Ca2SnSe3 (space group Immm) / r2SCAN+rVV10 (remark: has imaginary modes) / phonon ω_min (imaginary modes negative): -15 cm^-1 / high-frequency edge of the phonon DOS: 246 cm^-1 / highest Γ-point LO phonon wavenumber: 246 cm^-1
1:2 ordered perovskite barium calcium tantalate / DFT-r2SCAN (remark: has imaginary modes) / phonon ω_min (imaginary modes negative): -47 cm^-1 / high-frequency edge of the phonon DOS: 843 cm^-1 / highest Γ-point LO phonon wavenumber: 836 cm^-1
rhombohedral CaPdF6 (space group R-3m) / DFT-r2SCAN (remark: has imaginary modes) / phonon ω_min (imaginary modes negative): -78 cm^-1 / high-frequency edge of the phonon DOS: 676 cm^-1 / highest Γ-point LO phonon wavenumber: 653 cm^-1
maricite sodium iron phosphate / r2SCAN+U (remark: has imaginary modes) / phonon ω_min (imaginary modes negative): -26 cm^-1 / high-frequency edge of the phonon DOS: 1123 cm^-1 / highest Γ-point LO phonon wavenumber: 1123 cm^-1